Calculated properties

Fe4AsP3Se4 (space group P1, #1) by HSE06 → mixing energy relative to FePSe and FeAsSe in the P21/c structure 8.733 meV per atom